DFT results

With r²SCAN, we obtain for substitutional Os on the Hf site in m-hafnium oxide (total magnetic moment 3 μB for q = +1 and 2 μB for q = 0) (remark: such energies were too low in their lab check) an E_em for electron capture at q = +1 (vertical, if radiative) of 1.72 eV and an E_abs for electron photoemission to the conduction band from q = 0 (vertical) of 3.25 eV.